Simulation summary

[MACE-MPA-0 (machine-learned potential)] Sn2Si5C [P3m1]: wavenumber of the lowest-lying optical phonon at the Brillouin zone centre (negative if imaginary) = 40.19 cm^-1
[LDA] In2ZrC [P63/mmc]: wavenumber of the lowest-lying optical phonon at the Brillouin zone centre (negative if imaginary) = 36.00 cm^-1
[LDA] Au2SrBaS2F2 [No. 99]: wavenumber of the lowest-lying optical phonon at the Brillouin zone centre (negative if imaginary) = -73.86 cm^-1
[PBEsol] SnCuPtSc [No. 216]: wavenumber of the lowest-lying optical phonon at the Brillouin zone centre (negative if imaginary) = 82.42 cm^-1
[PET-MAD-S 1.6 (machine-learned potential)] PdPt4LiSb [No. 123]: wavenumber of the lowest-lying optical phonon at the Brillouin zone centre (negative if imaginary) = 62.86 cm^-1
[rVV10] C16H12N2O8PtS4 [No. 2], at 8 gigapascals: wavenumber of the lowest-lying optical phonon at the Brillouin zone centre (negative if imaginary) = 78.79 cm^-1
[PBEsol] ZnCaOTe [No. 186]: wavenumber of the lowest-lying optical phonon at the Brillouin zone centre (negative if imaginary) = 41.56 cm^-1, relative permittivity εr (electronic contribution, averaged over directions) = 6.622, n∞ (orientational average) = 2.573
[PET-OMAD-S (machine-learned potential)] V7Hf2C6 [No. 1]: wavenumber of the lowest-lying optical phonon at the Brillouin zone centre (negative if imaginary) = 127.6 cm^-1
[PBEsol] Ga4AgCuPt2 [No. 6]: wavenumber of the lowest-lying optical phonon at the Brillouin zone centre (negative if imaginary) = 64.01 cm^-1
[SevenNet-l3i5 (machine-learned potential)] PtFe5Cr [No. 160]: wavenumber of the lowest-lying optical phonon at the Brillouin zone centre (negative if imaginary) = 41.72 cm^-1
[HSE06] Lu2SiSe [No. 166]: wavenumber of the lowest-lying optical phonon at the Brillouin zone centre (negative if imaginary) = 93.46 cm^-1
[LDA+U] RhCuCs2F6 [No. 225]: wavenumber of the lowest-lying optical phonon at the Brillouin zone centre (negative if imaginary) = 79.08 cm^-1
[PBEsol] GaCuSi2O6 [No. 146]: wavenumber of the lowest-lying optical phonon at the Brillouin zone centre (negative if imaginary) = 101.7 cm^-1
[Stillinger-Weber (force field)] CdHg2Zn2Te5 [R3m]: wavenumber of the lowest-lying optical phonon at the Brillouin zone centre (negative if imaginary) = 12.85 cm^-1
[PET-MAD-S 1.6 (machine-learned potential)] CuAg2PTe4 [No. 82]: wavenumber of the lowest-lying optical phonon at the Brillouin zone centre (negative if imaginary) = 27.71 cm^-1
[PBEsol] Cu3Ru2Mo3 [No. 155]: wavenumber of the lowest-lying optical phonon at the Brillouin zone centre (negative if imaginary) = 98.64 cm^-1
[PET-OMat-S (machine-learned potential)] Cu2Hf3Si4 [C2/m]: wavenumber of the lowest-lying optical phonon at the Brillouin zone centre (negative if imaginary) = 44.57 cm^-1
[PET-MAD-S 1.6 (machine-learned potential)] AuTcF6 [No. 148]: wavenumber of the lowest-lying optical phonon at the Brillouin zone centre (negative if imaginary) = 54.03 cm^-1
[PBEsol] In2PdNi5 [No. 139]: wavenumber of the lowest-lying optical phonon at the Brillouin zone centre (negative if imaginary) = 56.74 cm^-1
[PBEsol] AgCo4Ni3 [P3m1]: wavenumber of the lowest-lying optical phonon at the Brillouin zone centre (negative if imaginary) = 48.75 cm^-1
[MACE-MPA-0 (machine-learned potential)] MnCo2In [Fm-3m]: wavenumber of the lowest-lying optical phonon at the Brillouin zone centre (negative if imaginary) = 188.2 cm^-1
[rVV10] Nb2CSe2 [No. 166], initial space group R-3m: wavenumber of the lowest-lying optical phonon at the Brillouin zone centre (negative if imaginary) = 103.1 cm^-1
[PET-OMat-S (machine-learned potential)] YNi3Al2 [Cmmm]: wavenumber of the lowest-lying optical phonon at the Brillouin zone centre (negative if imaginary) = 102.2 cm^-1
[r2SCAN] SnCu2SeS2 [No. 9]: wavenumber of the lowest-lying optical phonon at the Brillouin zone centre (negative if imaginary) = 52.84 cm^-1